DFT results

According to HSE06, monoclinic KRbTiF4Cl2 [#8] has a highest zone-center phonon frequency of the computed cell of 600.0 cm^-1 and a Rb2TiF4Cl2–K2TiF4Cl2 mixing energy (C2/m endmembers as reference) of 2.248 meV per atom.
According to r²SCAN0, NaPt2Se3 [R-3m] has a computed minimum vertical band gap of 2.215 eV.